At the DFT-PBE level, the PtCuSn2 (010) surface in Pnnm (thickness t = 14.3 Å) shows a ⟨d_NN⟩ of 2.667 Å, a film thickness measured between the outermost atomic centers of 12.79 Å and a shortest interatomic distance of 2.620 Å. At the DFT-PBEsol level, the (010) surface of CoPtGeSi in Pmc21 (6.0 Å film) shows a ⟨d_NN⟩ of 2.298 Å, a film thickness measured between the outermost atomic centers of 4.559 Å and a shortest interatomic distance of 2.257 Å. According to DFT-PBEsol, the (010) surface of Ta2WMo2 in Fmmm (9.1 Å film) has a ⟨d_NN⟩ of 2.703 Å, a film thickness measured between the outermost atomic centers of 6.909 Å and a shortest interatomic distance of 2.670 Å. At the DFT-PBEsol level, the rock-salt lead monoselenide (001) surface (thickness t = 18.3 Å) shows a ⟨d_NN⟩ of 2.913 Å, a film thickness measured between the outermost atomic centers of 15.16 Å and a shortest interatomic distance of 2.868 Å. At the DFT-PBE level, the RhCuAl4 (100) surface in I422 (thickness t = 12.1 Å) shows a ⟨d_NN⟩ of 2.520 Å, a film thickness measured between the outermost atomic centers of 10.45 Å and a shortest interatomic distance of 2.475 Å. At the DFT-PBEsol level, the AuAg3 (0001) surface in P63/mmc (thickness t = 7.0 Å) shows a ⟨d_NN⟩ of 2.862 Å, a film thickness measured between the outermost atomic centers of 4.702 Å and a shortest interatomic distance of 2.852 Å. According to DFT-PBE, the ScVSi2 (100) surface in Pmn21 (thickness t = 5.4 Å) has a ⟨d_NN⟩ of 2.493 Å, a film thickness measured between the outermost atomic centers of 4.028 Å and a shortest interatomic distance of 2.383 Å. According to DFT (LDA), a two-dimensional crystal of Sn2Ge2H (Cl substitution at the outermost H sites) has a ⟨d_NN⟩ of 2.433 Å, a thickness d from the bottommost to the topmost atom of 15.79 Å and a nearest-neighbour separation between a substitutional atom and the host film of 2.313 Å. At the DFT-PBEsol level, the NaLi5P2 (11-20) surface in P3m1 (thickness t = 10.8 Å) shows a ⟨d_NN⟩ of 2.514 Å, a film thickness measured between the outermost atomic centers of 10.99 Å and a shortest interatomic distance of 2.370 Å. According to DFT-PBE, the TaNbCTe (100) surface in Imm2 (thickness t = 4.8 Å) has a ⟨d_NN⟩ of 2.260 Å, a film thickness measured between the outermost atomic centers of 4.580 Å and a shortest interatomic distance of 1.668 Å. At the DFT-PBEsol level, the (11-20) surface of SrCu2Ga in R-3m (6.4 Å film) shows a ⟨d_NN⟩ of 2.588 Å, a film thickness measured between the outermost atomic centers of 4.452 Å and a shortest interatomic distance of 2.416 Å. According to DFT (LDA), the β-NaFeO2-type zinc germanium dinitride (100) surface (thickness t = 13.5 Å) has a ⟨d_NN⟩ of 1.851 Å, a film thickness measured between the outermost atomic centers of 11.92 Å and a shortest interatomic distance of 1.757 Å.